- rhombohedral PdPt₂Sr₄ (space group R3̄m): DFT (PBEsol) elastic Debye temperature 185.0 K
- Zr2MoN3 (space group C2/m): DFT (PBEsol) elastic Debye temperature 685.5 K
- orthorhombic NbPd₄Pt (space group Cmmm): DFT (PBEsol) elastic Debye temperature 354.4 K
- tetragonal BiInPt₂Ti₂ (space group I4̄2d): DFT (PBEsol) elastic Debye temperature 255.7 K
- Sn2Pb3STe4 (space group Imm2): PET-MAD-S 1.6 (machine-learned potential) elastic Debye temperature 157.6 K
- hexagonal AuBaSn (space group P6̄m2): DFT (PBEsol) elastic Debye temperature 161.4 K
- orthorhombic C₂LuMn₂ (space group Fddd): MACE-MPA-0 (machine-learned potential) elastic Debye temperature 369.8 K
- In3P2As (space group Pmn21): MACE-MPA-0 (machine-learned potential) elastic Debye temperature 255.8 K
- orthorhombic Ag₄La₂Mg₄Nd (space group Immm): PET-OMat-S (machine-learned potential) elastic Debye temperature 166.1 K
- monoclinic Cl₄In₂RbTl (space group P2/m): hybrid DFT (HSE06) elastic Debye temperature 130.7 K
- BaNiGe (space group Cmce): DFT (PBEsol) elastic Debye temperature 213.3 K
- tetragonal Ag₄Cl₅Na (space group I4/mmm): DFT (PBEsol) elastic Debye temperature 167.2 K